hybrid DFT (HSE06) predicts that Au2PdNiSb8 [I4/mmm] has an incompressibility of 85 GPa.
optB88-vdW predicts that BaLiAs [P-6m2] has an incompressibility of 36 GPa.
N12 gives NiCoP [P4/nmm] an incompressibility of 246 GPa.
DFT (PBEsol) gives InAg2BS4 [I-4] an incompressibility of 79 GPa.